Calculated properties

Calculations on the second activated complex formed when an aqueous HF2⁻ ion cleaves the scandium–nitrogen bond of the ScN model compound Sc(OH)2(H2O)-NHSc(OH)2(H2O) (3 further explicit waters, etchant at 1 mol/L, a path on which the metal first binds the new group; at this point: Sc-F forms and Sc-O breaks) with ωB97M-V/SMD//B3LYP-D4 yield a Sc-N Wiberg bond order (bond to the leaving group) of 0.47, an intrinsic atomic orbital charge on the central Sc of 1.36 e, an intrinsic atomic orbital charge on the leaving N of -0.98 e and a Sc-F Wiberg bond order (forming bond) of 0.16.